{"formula": "CH2CCC adsorbed on CoSi2(110) exposing both Co and Si atoms", "xc": "rev-vdW-DF2", "q_Bader(ads) [e]": -1.63, "ΔΦ upon adsorption (1 adsorbate per 1.21 nm²) [eV]": -0.16, "highest adsorbate normal-mode frequency (harmonic approximation) [1/cm]": 3107}